DFT results

| Crystal | Space group | Case | Functional | Remark | Result |
|---|---|---|---|---|---|
| LaRhAl5 | P4/mmm, no. 123 | Zn substituting for Al (ZnAl) (3-fold site), 1 in every 20 substituted | DFT-HSE06 | - | substitution energy 0.53 eV |
| YRhPt | Imma | neutral Rh vacancy, 36-atom cell | r2SCAN+SOC | - | N(E) within ~0.4 eV of E_F 0.697 states/eV per atom |
| Ag3CuAl2 | - | (110)-cut slab, thickness ≈ 9 Å, indices referred to the ordered cell, Au substituted for the outermost Ag | BEEF-vdW | doubtful | N(E) within ~0.2 eV of E_F 0.303 states/eV per atom |
| CsKAgSb | Ama2, no. 40 | (110) slab, 5.1-Å-thick slab | HISS | - | conduction band minimum below the vacuum level 1.73 eV |
| HfO2 (hafnium dioxide) | P42/nmc, no. 137 | (101) slab, 8.8-Å-thick slab | r2SCAN+D3(BJ)-ATM | - | E_vac − E_VBM 7.07 eV |
| Ta5Cu | C2/m, no. 12 | - | DFT-PBEsol | - | N(E) within ~0.2 eV of E_F 0.808 states/eV per atom; arithmetic mean of the Voigt and Reuss shear moduli 64.52 GPa; aggregate Young's modulus Y (VRH) 175.0 GPa; ν (Hill average) 0.356; aggregate compressional wave velocity V_P 4.250 km s⁻¹; S-wave velocity of the polycrystalline material 2.010 km s⁻¹ |
| LaRhGeO | P4/nmm, no. 129 | (100) slab, 8.2-Å-thick slab | WC | doubtful | workfunction 3.46 eV |
| TiCuAl | P-6m2, no. 187 | neutral Ti-site vacancy (VTi), 36-atom supercell | HISS | - | N(E) within ~0.4 eV of E_F 0.488 states/eV per atom |
| SrLaZn2Si2 | - | (11-20)-cut slab, thickness ≈ 8 Å, indices referred to the ordered cell, Ce substituted for the outermost La | DFT-PBEsol | - | net magnetic moment μ 0.08 Bohr magnetons per atom |
| Pd3PtCu4 | Im-3m, no. 229 | - | EAM (force field) | - | mean atomic volume 13.3 Å³/atom |
| LaPtGeSi | P21/m, no. 11 | Al substituting for Ge (AlGe), 1 in every 8 substituted | DFT-r2SCAN | - | substitution energy 0.21 eV |
| Pd6BC | P312, no. 149 | - | LAK | doubtful: it includes the strain energy of another functional's geometry | heat of formation 0.00 eV atom⁻¹ |
| UCr6P4 | P-6m2, no. 187 | - | BEEF-vdW | - | N(E) within ~0.4 eV of E_F 1.247 states/eV per atom |
| KGeNO | Pca21 | - | r2SCAN+rVV10 | - | calculated smallest valence-to-conduction band gap at the same k-point 3.510 eV |
| TeO2 (tellurium(IV) oxide) | Ima2, no. 46 | (010) slab, 13.1-Å-thick slab | DFT (LDA) | - | conduction band minimum below the vacuum level 4.49 eV |
| CoRh2Pd12 | C2/m | - | HISS | - | calculated energy gap 0.00 eV |